We ran DFT-r2SCAN on W3Si4 (I4/mmm) (face: (0 0 1)) and found that its (001) surface energy (lowest-energy termination) is 2.43 J/m2 and its electron work function ϕ of the (001) facet in its energetically favoured termination is 4.80 eV.
We ran r2SCAN+rVV10 on Au2InGa2 (P63/mmc) (face: (0 0 1)) and found that its (001) surface energy (lowest-energy termination) is 0.98 J/m2.